DFT (PBE) predicts that AuSbTe₂ [R3m] has a ΔH_f of -0.1 eV atom⁻¹.

DFT (PBEsol) predicts that FePt₂Ni(110) surface [Pmmm] (d_slab = 8.6 Å) has a computed electronic band gap of 0.0 eV.

r2SCAN meta-GGA predicts that a neutral arsenic vacancy in Nb₂AsP [Imm2] (biaxially strained by +2% in the (001) plane (tetragonal {001}), cell of 36 atoms) has a DOS within ~0.4 eV of E_F of 0.379 states/eV per atom.

DFT (PBE) gives K2NaAlAs2 [Ibam] a bulk modulus B_0 of 22 GPa.

DFT (PBEsol) gives HfMoSi [Pnma] a volume of 16 Å3/atom.

HSE06+D3(BJ) predicts that a free-standing 2D crystal of InGaSe₂ [P3m1] (3L) (remark: doubtful) has an electron affinity of 4.2 eV.

MACE-MPA-0 (machine-learned potential) predicts that a neutral aluminum-on-magnesium antisite defect in MgAl₂ [P3̄m1] (Al-rich case, periodic cell with 27 atoms) has a defect formation energy of 0.0 eV.

rVV10 predicts that a neutral silicon-on-tellurium antisite defect in CrSiTe₃ (chromium silicon tritelluride) [R3̄] (30-atom simulation cell) has a mean outward displacement of first-shell atoms from the defect site of -0.056 Å and a maximum host-atom displacement Δr_max of 0.235 Å.

DFT (PBEsol) predicts that Au [Im-3m] has an a-axis length of 3.262 Å.

optB86b-vdW predicts that a boron-on-carbon substitution in TiNbCN [P3m1] (dopant: B, 25%) has a DOS within ~0.4 eV of E_F of 0.716 states/eV per atom.

PBEsol+D3(BJ) gives a neutral oxygen vacancy in argutite (germanium oxide) (O-rich case, periodic cell with 24 atoms) (remark: doubtful: it includes the strain energy of another functional's geometry) a defect formation energy of 4.8 eV.

PET-OMat-S (machine-learned potential) predicts that Li₃InGa [R3m] has a bulk modulus B_0 of 35 GPa.

PBE+D3 gives the (100) surface of NaZnP [P4/nmm] (12.0 Å film) an electron affinity of 2.6 eV.

DFT (PBEsol) predicts that the (112̄0) surface plane of CuCrSe₂ (copper chromium diselenide) [R3m] (d_slab = 3.7 Å) has a DOS within ~0.2 eV of E_F of 0.471 states/eV per atom, a spin polarization P close to the Fermi level of 100 % and a maximum local spin moment of 2.810 μB.

PBE0 predicts that ferroelectric LN [R3c] has a computed electronic band gap of 5.7 eV. In experiments on it, the band gap is 4.0 eV (trigonal).

DFT (PBEsol) gives a thin (100)-oriented layer of Al₂O₃ (aluminium oxide) (around 12 angstroms thick, outermost aluminum swapped out for scandium) a VBM depth below vacuum of 6.6 eV.

DFT (PBEsol) gives Ni₃In₂Bi₂(001) surface [C2/m] (d_slab = 15.4 Å) an E_vac − E_F of 4.3 eV.

r2SCAN meta-GGA predicts that a neutral fluorine vacancy (site 1 of 4) in BaCuF₄ [Cmc2₁] (24-atom simulation cell) has a total magnetization of the cell of 3 μB and a maximum local spin moment of 0.665 μB.

DFT-LDA predicts that a chlorine-on-selenium substitution (site 4 of 4) in SnPbGe₂Se₄ [Pm] ((001) biaxial strain ε_∥ = +2.25% (ordered-cell indexing), 12.5% Cl) has a computed largest gap near E_F of 0.563 eV and a computed energy of the lowest unoccupied state relative to the highest occupied state of 0.000 eV.

HSE06+D3(BJ)-ATM predicts that In₃GaSe₃S [Pm] (remark: doubtful: it includes the strain energy of another functional's geometry) has a formation energy referenced to the Pm phases of In₃GaSe₄ and In₃GaS₄ of -0.054 meV/atom.

DFT (PBEsol) predicts that SrAg₂(110) surface [Imma] (d_slab = 8.0 Å) has an E_vac − E_F of 3.3 eV.

HSE06 hybrid DFT gives t-tellurium(0001) surface (d_slab = 10.0 Å) an E_vac − E_F of 4.5 eV. As measured, Te (P3121) has a work function of 4.7 eV (contact potential).

PW91 predicts that a (100) film of AlSb (about 14 Å thick, with As for the outermost Sb) has an E_vac − E_F of 4.3 eV.

optB88-vdW gives the (111) surface of Co [Fm-3m] (12.2 Å film) a net spin moment of 1.6 μB/atom.